Computed values

Compound; Case; Theory; Remark; Fermi contact term for ¹¹⁵In [MHz]; Weakest principal hyperfine coupling to the indium-115 nucleus [MHz]; ¹¹⁵In HFCC (intermediate-magnitude principal component) [MHz]; Largest-magnitude eigenvalue of the In-115 hyperfine matrix [MHz]
melt-quenched amorphous InGaZnO4 (quench rate 3 K/ps); "In atom (neighbours O at 2.09, 2.10, 2.19, 2.20 and 2.22 Å; nearest metal Zn at 3.25 Å; 3.51 Å from the defect) at an O vacancy (charge +1; the missing O was bonded to 3 Ga; nearest metals Ga at 1.8 Å, Ga at 2.0 Å, Ga at 2.4 Å, Ga at 2.8 Å and Zn at 3.4 Å)"; LAK on r2SCAN geometries; "not checked against measurements; a learned potential made the glass; the isotropic part lacks core polarization; this form is never the stable one in HSE06"; -32.1; -31.3; -32.1; -33.0